stepwise complex formation reaction [YCl(H₂O)₇]²⁺ + Cl⁻ ⇌ [YCl₂(H₂O)₆]⁺ + H₂O in aqueous medium
functional: ωB97M-V/SMD//B3LYP-D4 with 12 explicit outer waters
remark: this method missed its lab check; the method's mean absolute error on like measurements is 1.8 log units; a species may have a lower form
log10 of the binding constant at 25 °C: -3.7
standard Gibbs energy of reaction at 25 °C: 21.1 kJ/mol

aqueous complex formation ([Fe(H₂O)₆]^2+ + H₃SiO₄^- = [Fe(H₃SiO₄)(H₂O)₅]^+ + H₂O), ligand, in any protonation state: silicate
functional: PBE0-D3(BJ)/SMD//B3LYP-D4 with 12 explicit outer waters
remark: the same calculation in ωB97M-V/SMD missed its lab check; the method's mean absolute error on like measurements is 2.2 log units
log10 of the binding constant at 25 °C: 3.0

aqueous equilibrium [Zr(H2O)8]⁴⁺ + Cl⁻ ⇌ [ZrCl(H2O)7]³⁺ + H2O
functional: r2SCAN-D4/SMD//B3LYP-D4 with no outer waters
remark: the same calculation in ωB97M-V/SMD missed its lab check; the method's mean absolute error on like measurements is 8.8 log units
log10 of the binding constant at 25 °C: 8.8

[In(H₂O)₆]³⁺(aq) + C₄H₁₃N₃(aq) ⇌ [In(C₄H₁₃N₃)(H₂O)₃]³⁺(aq) + 3 H₂O, ligand, in any protonation state: diethylenetriamine
functional: PBE0-D3(BJ)/SMD//B3LYP-D4 with no outer waters
remark: the same calculation in ωB97M-V/SMD missed its lab check; the method's mean absolute error on like measurements is 8.8 log units
log10 of the binding constant at 25 °C: 28.1

solution-phase equilibrium H₃SiO₄⁻ + [Sr(H₂O)₉]²⁺ ⇌ [Sr(H₃SiO₄)(H₂O)₆]⁺ + 3 H₂O (solvent: water), ligand, in any protonation state: silicate
functional: LC-ωPBE-D3(BJ)/SMD//B3LYP-D4 with no outer waters
remark: the same calculation in ωB97M-V/SMD missed its lab check; the method's mean absolute error on like measurements is 8.8 log units
log10 of the binding constant at 25 °C: 6.8

the aqueous equilibrium [FeCl2(H2O)4] + Cl⁻ ⇌ [FeCl3(H2O)2]⁻ + 2 H2O
functional: r2SCAN-D4/SMD//B3LYP-D4 with no outer waters
remark: the same calculation in ωB97M-V/SMD missed its lab check; the method's mean absolute error on like measurements is 8.8 log units
log10 of the binding constant at 25 °C: 8.0

substitution equilibrium [Ti(H₂O)₆]³⁺ + Cl⁻ ⇄ [TiCl(H₂O)₅]²⁺ + H₂O in aqueous medium
functional: ωB97M-V/SMD//B3LYP-D4 with 12 explicit outer waters
remark: this method missed its lab check; the method's mean absolute error on like measurements is 1.8 log units
log10 of the binding constant at 25 °C: -1.9
standard Gibbs energy of reaction at 25 °C: 11.0 kJ/mol

complexation equilibrium [Ni(H₂O)₆]²⁺ + SO₄²⁻ ⇌ [Ni(SO₄)(H₂O)₅] + H₂O in water, ligand, in any protonation state: sulfate
functional: ωB97M-V/SMD//B3LYP-D4 with 12 explicit outer waters
remark: this method missed its lab check; the method's mean absolute error on like measurements is 1.8 log units
log10 of the binding constant at 25 °C: 4.5
standard Gibbs energy of reaction at 25 °C: -25.6 kJ/mol

solution-phase equilibrium C₂O₄²⁻ + [Sr(H₂O)₉]²⁺ ⇌ [Sr(C₂O₄)(H₂O)₆]⁰ + 3 H₂O (solvent: water), ligand, in any protonation state: oxalate
functional: ωB97M-V/C-PCM//B3LYP-D4 with no outer waters
remark: the same calculation in ωB97M-V/SMD missed its lab check
log10 of the binding constant at 25 °C: 9.6

aqueous ligand substitution [GaCl₃(H₂O)] + Cl⁻ → [GaCl₄]⁻ + H₂O
functional: ωB97M-V/C-PCM//B3LYP-D4 with no outer waters
remark: the same calculation in ωB97M-V/SMD missed its lab check
log10 of the binding constant at 25 °C: 11.1

aqueous equilibrium [Fe(CN)4(H2O)2]⁻ + CN⁻ ⇌ [Fe(CN)5(H2O)]²⁻ + H2O, ligand, in any protonation state: cyanide
functional: ωB97M-V/C-PCM//B3LYP-D4 with no outer waters
remark: the same calculation in ωB97M-V/SMD missed its lab check
log10 of the binding constant at 25 °C: 12.9

ligand substitution reaction [Ru(H₂O)₆]³⁺ + CH₄N₂O → [Ru(CH₄N₂O)(H₂O)₅]³⁺ + H₂O in water, ligand, in any protonation state: urea
functional: r2SCAN-D4/SMD//B3LYP-D4 with 12 explicit outer waters
remark: the same calculation in ωB97M-V/SMD missed its lab check; the method's mean absolute error on like measurements is 1.9 log units
log10 of the binding constant at 25 °C: 0.9

complexation equilibrium [Cu(H₂O)₆]²⁺ + C₄H₄O₄²⁻ ⇌ [Cu(C₄H₄O₄)(H₂O)₅] + H₂O in water, ligand, in any protonation state: succinate
functional: LC-ωPBE-D3(BJ)/SMD//B3LYP-D4 with no outer waters
remark: the same calculation in ωB97M-V/SMD missed its lab check; the method's mean absolute error on like measurements is 8.8 log units
log10 of the binding constant at 25 °C: 15.1

aqueous-phase ligand exchange [Cu(C₂O₄)(H₂O)₄] + C₂O₄²⁻ → [Cu(C₂O₄)₂(H₂O)]²⁻ + 3 H₂O, ligand, in any protonation state: oxalate
functional: PBE0-D3(BJ)/SMD//B3LYP-D4 with no outer waters
remark: the same calculation in ωB97M-V/SMD missed its lab check; the method's mean absolute error on like measurements is 8.8 log units
log10 of the binding constant at 25 °C: 14.7

aqueous complexation reaction Au(H₂O)₂⁺ + NO₃⁻ = Au(NO₃)(H₂O)⁰ + H₂O, ligand, in any protonation state: nitrate
functional: LC-ωPBE-D3(BJ)/SMD//B3LYP-D4 with no outer waters
remark: the same calculation in ωB97M-V/SMD missed its lab check; the method's mean absolute error on like measurements is 8.8 log units
log10 of the binding constant at 25 °C: 2.8

aqueous ligand substitution [CdCl₂(H₂O)₄] + Cl⁻ → [CdCl₃(H₂O)₃]⁻ + H₂O
functional: r2SCAN-D4/SMD//B3LYP-D4 with 12 explicit outer waters
remark: the same calculation in ωB97M-V/SMD missed its lab check; the method's mean absolute error on like measurements is 1.9 log units
log10 of the binding constant at 25 °C: 1.3

the aqueous equilibrium [TiF2(H2O)4]⁺ + F⁻ ⇌ [TiF3(H2O)3] + H2O
functional: r2SCAN-D4/SMD//B3LYP-D4 with no outer waters
remark: the same calculation in ωB97M-V/SMD missed its lab check; the method's mean absolute error on like measurements is 8.8 log units
log10 of the binding constant at 25 °C: 17.7

aqueous equilibrium [Cu(H2O)4]⁺ + S2O3²⁻ ⇌ [Cu(S2O3)(H2O)3]⁻ + H2O, ligand, in any protonation state: thiosulfate
functional: r2SCAN-D4/SMD//B3LYP-D4 with 12 explicit outer waters
remark: the same calculation in ωB97M-V/SMD missed its lab check; the method's mean absolute error on like measurements is 1.9 log units
log10 of the binding constant at 25 °C: 13.7

ligand substitution reaction [Ir(NH₃)₃(H₂O)₃]³⁺ + NH₃ → [Ir(NH₃)₄(H₂O)₂]³⁺ + H₂O in water
functional: ωB97M-V/SMD//B3LYP-D4 with no outer waters
remark: this method missed its lab check; the method's mean absolute error on like measurements is 8.1 log units
log10 of the binding constant at 25 °C: 11.7
standard Gibbs energy of reaction at 25 °C: -66.8 kJ/mol

[Mn(NH₃)₄(H₂O)₂]²⁺ + NH₃ ⇌ [Mn(NH₃)₅(H₂O)]²⁺ + H₂O in water
functional: PBE0-D3(BJ)/SMD//B3LYP-D4 with no outer waters
remark: the same calculation in ωB97M-V/SMD missed its lab check; the method's mean absolute error on like measurements is 8.8 log units
log10 of the binding constant at 25 °C: 2.8

[Mo(H₂O)₆]³⁺ + NO₃⁻ ⇌ [Mo(NO₃)(H₂O)₅]²⁺ + H₂O in water, ligand, in any protonation state: nitrate
functional: r2SCAN-D4/SMD//B3LYP-D4 with no outer waters
remark: the same calculation in ωB97M-V/SMD missed its lab check; the method's mean absolute error on like measurements is 8.8 log units
log10 of the binding constant at 25 °C: 5.4

aqueous equilibrium [Ag(H2O)4]⁺ + SO4²⁻ ⇌ [Ag(SO4)(H2O)3]⁻ + H2O, ligand, in any protonation state: sulfate
functional: ωB97M-V/SMD//B3LYP-D4 with 12 explicit outer waters
remark: this method missed its lab check; the method's mean absolute error on like measurements is 1.8 log units
log10 of the binding constant at 25 °C: -0.5
standard Gibbs energy of reaction at 25 °C: 2.6 kJ/mol

aqueous complex formation ([Mn(H₂O)₆]^2+ + C₃H₃N₂^- = [Mn(C₃H₄N₂)(OH)(H₂O)₄]^+ + H₂O), ligand, in any protonation state: pyrazole
functional: ωB97M-V/SMD//B3LYP-D4 with no outer waters
remark: this method missed its lab check; the method's mean absolute error on like measurements is 8.1 log units
log10 of the binding constant at 25 °C: 10.9
standard Gibbs energy of reaction at 25 °C: -62.0 kJ/mol

stepwise complex formation reaction [CoCl(H₂O)₅]²⁺ + Cl⁻ ⇌ [CoCl₂(H₂O)₄]⁺ + H₂O in aqueous medium
functional: LC-ωPBE-D3(BJ)/SMD//B3LYP-D4 with no outer waters
remark: the same calculation in ωB97M-V/SMD missed its lab check; the method's mean absolute error on like measurements is 8.8 log units; a closed shell was kept, though an open one is lower
log10 of the binding constant at 25 °C: 10.8

stepwise complex formation reaction [Pd(H₂O)₄]²⁺ + Cl⁻ ⇌ [PdCl(H₂O)₃]⁺ + H₂O in aqueous medium
functional: ωB97M-V/SMD//B3LYP-D4 with 12 explicit outer waters plus a DLPNO-CCSD(T) correction found without them
remark: the same calculation in ωB97M-V/SMD missed its lab check; the method's mean absolute error on like measurements is 2.3 log units; a structure keeps a stray imaginary mode
log10 of the binding constant at 25 °C: 7.9

[Al(H₂O)₆]³⁺ + C₅H₈NO₂⁻ ⇌ [Al(C₅H₉NO₂)(OH)(H₂O)₄]²⁺ + H₂O in water, ligand, in any protonation state: L-prolinate
functional: LC-ωPBE-D3(BJ)/SMD//B3LYP-D4 with no outer waters
remark: the same calculation in ωB97M-V/SMD missed its lab check; the method's mean absolute error on like measurements is 8.8 log units
log10 of the binding constant at 25 °C: 20.6

[Ga(H₂O)₆]³⁺ + NCS⁻ ⇌ [Ga(NCS)(H₂O)₅]²⁺ + H₂O in water, ligand, in any protonation state: thiocyanate
functional: ωB97M-V/C-PCM//B3LYP-D4 with no outer waters
remark: the same calculation in ωB97M-V/SMD missed its lab check
log10 of the binding constant at 25 °C: 12.8

substitution equilibrium [Au(H₂O)₄]³⁺ + Cl⁻ ⇄ [AuCl(H₂O)₃]²⁺ + H₂O in aqueous medium
functional: ωB97M-V/SMD//B3LYP-D4 with 12 explicit outer waters plus a DLPNO-CCSD(T) correction found without them
remark: the same calculation in ωB97M-V/SMD missed its lab check; the method's mean absolute error on like measurements is 2.3 log units
log10 of the binding constant at 25 °C: 12.5

stepwise complex formation reaction [AuBr(H₂O)₃]²⁺ + Br⁻ ⇌ [AuBr₂(H₂O)₂]⁺ + H₂O in aqueous medium
functional: ωB97M-V/SMD//B3LYP-D4 with 12 explicit outer waters
remark: this method missed its lab check; the method's mean absolute error on like measurements is 1.8 log units
log10 of the binding constant at 25 °C: 7.8
standard Gibbs energy of reaction at 25 °C: -44.8 kJ/mol

the aqueous equilibrium [Cu(H2O)6]²⁺ + SO4²⁻ ⇌ [Cu(SO4)(H2O)5] + H2O, ligand, in any protonation state: sulfate
functional: PBE0-D3(BJ)/SMD//B3LYP-D4 with 12 explicit outer waters
remark: the same calculation in ωB97M-V/SMD missed its lab check; the method's mean absolute error on like measurements is 2.2 log units
log10 of the binding constant at 25 °C: 6.6

solution-phase equilibrium H₂PO₄⁻ + [Sr(H₂O)₉]²⁺ ⇌ [Sr(H₂PO₄)(H₂O)₇]⁺ + 2 H₂O (solvent: water), ligand, in any protonation state: phosphate
functional: r2SCAN-D4/SMD//B3LYP-D4 with 12 explicit outer waters
remark: the same calculation in ωB97M-V/SMD missed its lab check; the method's mean absolute error on like measurements is 1.9 log units
log10 of the binding constant at 25 °C: -0.8

the aqueous equilibrium [Al(H2O)6]³⁺ + SO3²⁻ ⇌ [Al(HSO3)(OH)(H2O)4]⁺ + H2O, ligand, in any protonation state: sulfite
functional: ωB97M-V/C-PCM//B3LYP-D4 with no outer waters
remark: the same calculation in ωB97M-V/SMD missed its lab check
log10 of the binding constant at 25 °C: 39.6